Calculated properties

transition-state theory on PBE0-D3(BJ) run on gas-phase reaction AlCl2(OEt) → AlCl2(OH) + C2H4 (remark: not checked against measurements) finished: log10 of the high-pressure rate constant in s⁻¹ (200 °C) = -15.4, log10 of the high-pressure rate constant in s⁻¹ (300 °C) = -10.3, log10 of the high-pressure rate constant in s⁻¹ (400 °C) = -6.8
transition-state theory on ωB97M(2)//PBE0-D3(BJ) run on gas-phase reaction AsH2(NH2) → AsH + NH3 (remark: not checked against measurements; the products need a change of spin) finished: log10 of the high-pressure rate constant in s⁻¹ (200 °C) = -9.1, log10 of the high-pressure rate constant in s⁻¹ (300 °C) = -5.2, log10 of the high-pressure rate constant in s⁻¹ (400 °C) = -2.4
transition-state theory on ωB97M-V//PBE0-D3(BJ) run on the gas-phase reaction BMe2(NHEt) → BMe2(NH2) + C2H4 (remark: not checked against measurements) finished: log10 of the high-pressure rate constant in s⁻¹ (200 °C) = -25.6, log10 of the high-pressure rate constant in s⁻¹ (300 °C) = -18.8, log10 of the high-pressure rate constant in s⁻¹ (400 °C) = -13.9
transition-state theory on r2SCAN-D4//PBE0-D3(BJ) run on gas-phase reaction Si(vinyl)4 → SiH(vinyl)3 + C2H2 (remark: not checked against measurements) finished: log10 of the high-pressure rate constant in s⁻¹ (200 °C) = -27.0, log10 of the high-pressure rate constant in s⁻¹ (300 °C) = -19.9, log10 of the high-pressure rate constant in s⁻¹ (400 °C) = -14.9
transition-state theory on PBE0-D3(BJ) run on gas-phase reaction GaH2(OtBu) → GaH2(OH) + Me2C=CH2 (remark: not checked against measurements) finished: log10 of the high-pressure rate constant in s⁻¹ (200 °C) = -12.7, log10 of the high-pressure rate constant in s⁻¹ (300 °C) = -8.0, log10 of the high-pressure rate constant in s⁻¹ (400 °C) = -4.7
transition-state theory on PBE0-D3(BJ)//ωB97M-V run on gas-phase reaction Ag(OEt) → Ag(OH) + C2H4 (remark: not checked against measurements) finished: log10 of the high-pressure rate constant in s⁻¹ (200 °C) = -7.6, log10 of the high-pressure rate constant in s⁻¹ (300 °C) = -4.0, log10 of the high-pressure rate constant in s⁻¹ (400 °C) = -1.4
transition-state theory on CCSD(T)//PBE0-D3(BJ) run on gas-phase reaction Cu(OEt) → Cu(OH) + C2H4 (remark: not checked against measurements) finished: log10 of the high-pressure rate constant in s⁻¹ (200 °C) = -11.5, log10 of the high-pressure rate constant in s⁻¹ (300 °C) = -7.2, log10 of the high-pressure rate constant in s⁻¹ (400 °C) = -4.1
transition-state theory on CCSD(T)//PBE0-D3(BJ) run on the gas-phase reaction SnH3Ph → SnH2 + C6H6 (remark: not checked against measurements) finished: log10 of the high-pressure rate constant in s⁻¹ (200 °C) = -10.7, log10 of the high-pressure rate constant in s⁻¹ (300 °C) = -6.6, log10 of the high-pressure rate constant in s⁻¹ (400 °C) = -3.7
transition-state theory on ωB97M-V//PBE0-D3(BJ) run on gas-phase reaction Sn(tBu)(NMe2)3 → SnH(NMe2)3 + Me2C=CH2 (remark: not checked against measurements) finished: log10 of the high-pressure rate constant in s⁻¹ (200 °C) = -20.9, log10 of the high-pressure rate constant in s⁻¹ (300 °C) = -14.9, log10 of the high-pressure rate constant in s⁻¹ (400 °C) = -10.6
transition-state theory on ωB97M-V//PBE0-D3(BJ) run on gas-phase reaction TaCl4(OiPr) → TaHCl4 + Me2CO (remark: not checked against measurements; the saddle lies below the separated products; a structure keeps a stray imaginary mode) finished: log10 of the high-pressure rate constant in s⁻¹ (200 °C) = -4.7, log10 of the high-pressure rate constant in s⁻¹ (300 °C) = -1.6, log10 of the high-pressure rate constant in s⁻¹ (400 °C) = 0.6
transition-state theory on ωB97M-V//PBE0-D3(BJ) run on gas-phase reaction SeH(NH2) → Se + NH3 (remark: not checked against measurements; the products need a change of spin) finished: log10 of the high-pressure rate constant in s⁻¹ (200 °C) = -4.5, log10 of the high-pressure rate constant in s⁻¹ (300 °C) = -1.4, log10 of the high-pressure rate constant in s⁻¹ (400 °C) = 0.8
transition-state theory on ωB97M-V run on gas-phase reaction Zr(nPr)4 → ZrH(nPr)3 + propene (remark: not checked against measurements; the saddle lies below the separated products) finished: log10 of the high-pressure rate constant in s⁻¹ (200 °C) = 1.6, log10 of the high-pressure rate constant in s⁻¹ (300 °C) = 3.5, log10 of the high-pressure rate constant in s⁻¹ (400 °C) = 4.9
transition-state theory on r2SCAN-D4//PBE0-D3(BJ) run on gas-phase reaction Zr(iBu)Cl3 → ZrHCl3 + Me2C=CH2 (remark: not checked against measurements; the saddle lies below the separated products) finished: log10 of the high-pressure rate constant in s⁻¹ (200 °C) = 2.3, log10 of the high-pressure rate constant in s⁻¹ (300 °C) = 4.2, log10 of the high-pressure rate constant in s⁻¹ (400 °C) = 5.6
transition-state theory on PBE0-D3(BJ) run on gas-phase reaction AlH2(iBu) → AlH3 + Me2C=CH2 (remark: not checked against measurements; the saddle lies below the separated products) finished: log10 of the high-pressure rate constant in s⁻¹ (200 °C) = 2.8, log10 of the high-pressure rate constant in s⁻¹ (300 °C) = 4.5, log10 of the high-pressure rate constant in s⁻¹ (400 °C) = 5.8
transition-state theory on ωB97M-V//PBE0-D3(BJ) run on gas-phase reaction ZrCl3(NHEt) → ZrCl3(NH2) + C2H4 (remark: not checked against measurements) finished: log10 of the high-pressure rate constant in s⁻¹ (200 °C) = -20.8, log10 of the high-pressure rate constant in s⁻¹ (300 °C) = -14.8, log10 of the high-pressure rate constant in s⁻¹ (400 °C) = -10.5
transition-state theory on PBE0-D3(BJ) run on gas-phase reaction CdEt2 → CdHEt + C2H4 (remark: not checked against measurements) finished: log10 of the high-pressure rate constant in s⁻¹ (200 °C) = -10.2, log10 of the high-pressure rate constant in s⁻¹ (300 °C) = -6.2, log10 of the high-pressure rate constant in s⁻¹ (400 °C) = -3.3
transition-state theory on PBE0-D3(BJ) run on the gas-phase reaction InMe2(NHtBu) → InMe2(NH2) + Me2C=CH2 (remark: not checked against measurements) finished: log10 of the high-pressure rate constant in s⁻¹ (200 °C) = -15.6, log10 of the high-pressure rate constant in s⁻¹ (300 °C) = -10.5, log10 of the high-pressure rate constant in s⁻¹ (400 °C) = -6.9
transition-state theory on PBE0-D3(BJ) run on gas-phase reaction InMe2(vinyl) → InHMe2 + C2H2 (remark: not checked against measurements) finished: log10 of the high-pressure rate constant in s⁻¹ (200 °C) = -11.3, log10 of the high-pressure rate constant in s⁻¹ (300 °C) = -7.0, log10 of the high-pressure rate constant in s⁻¹ (400 °C) = -3.9
transition-state theory on ωB97M(2)//PBE0-D3(BJ) run on gas-phase reaction GaH2Ph → GaH + C6H6 (remark: not checked against measurements) finished: log10 of the high-pressure rate constant in s⁻¹ (200 °C) = -16.7, log10 of the high-pressure rate constant in s⁻¹ (300 °C) = -11.4, log10 of the high-pressure rate constant in s⁻¹ (400 °C) = -7.7
transition-state theory on ωB97M-V//PBE0-D3(BJ) run on gas-phase reaction P(NEt2)3 → P(NHEt)(NEt2)2 + C2H4 (remark: not checked against measurements) finished: log10 of the high-pressure rate constant in s⁻¹ (200 °C) = -18.6, log10 of the high-pressure rate constant in s⁻¹ (300 °C) = -13.0, log10 of the high-pressure rate constant in s⁻¹ (400 °C) = -9.0
transition-state theory on PBE0-D3(BJ) run on the gas-phase reaction BH2(NEt2) → BH3 + EtN=CHMe (remark: not checked against measurements; the saddle lies below the separated products) finished: log10 of the high-pressure rate constant in s⁻¹ (200 °C) = -9.0, log10 of the high-pressure rate constant in s⁻¹ (300 °C) = -5.0, log10 of the high-pressure rate constant in s⁻¹ (400 °C) = -2.2
transition-state theory on PBE0-D3(BJ) run on gas-phase reaction Si(NMe2)3(NiPr2) → SiH(NMe2)3 + iPrN=CMe2 (remark: not checked against measurements) finished: log10 of the high-pressure rate constant in s⁻¹ (200 °C) = -20.8, log10 of the high-pressure rate constant in s⁻¹ (300 °C) = -14.9, log10 of the high-pressure rate constant in s⁻¹ (400 °C) = -10.8
transition-state theory on ωB97M-V//PBE0-D3(BJ) run on gas-phase reaction TaCl4(NHEt) → TaCl4(NH2) + C2H4 (remark: not checked against measurements) finished: log10 of the high-pressure rate constant in s⁻¹ (200 °C) = -16.7, log10 of the high-pressure rate constant in s⁻¹ (300 °C) = -11.3, log10 of the high-pressure rate constant in s⁻¹ (400 °C) = -7.5
transition-state theory on PBE0-D3(BJ) run on gas-phase reaction TiEtCl3 → TiHCl3 + C2H4 (remark: not checked against measurements; the saddle lies below the separated products) finished: log10 of the high-pressure rate constant in s⁻¹ (200 °C) = -3.6, log10 of the high-pressure rate constant in s⁻¹ (300 °C) = -0.7, log10 of the high-pressure rate constant in s⁻¹ (400 °C) = 1.4
transition-state theory on ωB97M-V//PBE0-D3(BJ) run on gas-phase reaction SiMe3(NHtBu) → SiMe3(NH2) + Me2C=CH2 (remark: not checked against measurements) finished: log10 of the high-pressure rate constant in s⁻¹ (200 °C) = -19.3, log10 of the high-pressure rate constant in s⁻¹ (300 °C) = -13.6, log10 of the high-pressure rate constant in s⁻¹ (400 °C) = -9.6
transition-state theory on PBE0-D3(BJ) run on the gas-phase reaction Sn(NEt2)2 → Sn(NHEt)(NEt2) + C2H4 (remark: not checked against measurements) finished: log10 of the high-pressure rate constant in s⁻¹ (200 °C) = -14.2, log10 of the high-pressure rate constant in s⁻¹ (300 °C) = -9.3, log10 of the high-pressure rate constant in s⁻¹ (400 °C) = -5.9
transition-state theory on ωB97M-V//PBE0-D3(BJ) run on the gas-phase reaction Mg(iPr)2 → MgH(iPr) + propene (remark: not checked against measurements) finished: log10 of the high-pressure rate constant in s⁻¹ (200 °C) = -1.7, log10 of the high-pressure rate constant in s⁻¹ (300 °C) = 0.9, log10 of the high-pressure rate constant in s⁻¹ (400 °C) = 2.8
transition-state theory on ωB97M(2)//PBE0-D3(BJ) run on gas-phase reaction Zr(nPr)(OMe)3 → ZrH(OMe)3 + propene (remark: not checked against measurements) finished: log10 of the high-pressure rate constant in s⁻¹ (200 °C) = -1.8, log10 of the high-pressure rate constant in s⁻¹ (300 °C) = 0.8, log10 of the high-pressure rate constant in s⁻¹ (400 °C) = 2.7
transition-state theory on r2SCAN-D4//PBE0-D3(BJ) run on the gas-phase reaction TeH(SH) → Te + H2S (remark: not checked against measurements; the products need a change of spin) finished: log10 of the high-pressure rate constant in s⁻¹ (200 °C) = -1.2, log10 of the high-pressure rate constant in s⁻¹ (300 °C) = 1.3, log10 of the high-pressure rate constant in s⁻¹ (400 °C) = 3.0
transition-state theory on CCSD(T)//PBE0-D3(BJ) run on gas-phase reaction Be(NEtMe)2 → BeH(NEtMe) + MeN=CHMe (remark: not checked against measurements; the saddle lies below the separated products) finished: log10 of the high-pressure rate constant in s⁻¹ (200 °C) = -4.8, log10 of the high-pressure rate constant in s⁻¹ (300 °C) = -1.6, log10 of the high-pressure rate constant in s⁻¹ (400 °C) = 0.6
transition-state theory on ωB97M-V//PBE0-D3(BJ) run on gas-phase reaction Al(NHtBu)3 → Al(NH2)(NHtBu)2 + Me2C=CH2 (remark: not checked against measurements) finished: log10 of the high-pressure rate constant in s⁻¹ (200 °C) = -16.9, log10 of the high-pressure rate constant in s⁻¹ (300 °C) = -11.5, log10 of the high-pressure rate constant in s⁻¹ (400 °C) = -7.8
transition-state theory on PBE0-D3(BJ) run on the gas-phase reaction HfCp2(OtBu)2 → HfCp2(OH)(OtBu) + Me2C=CH2 (remark: not checked against measurements) finished: log10 of the high-pressure rate constant in s⁻¹ (200 °C) = -14.1, log10 of the high-pressure rate constant in s⁻¹ (300 °C) = -9.2, log10 of the high-pressure rate constant in s⁻¹ (400 °C) = -5.8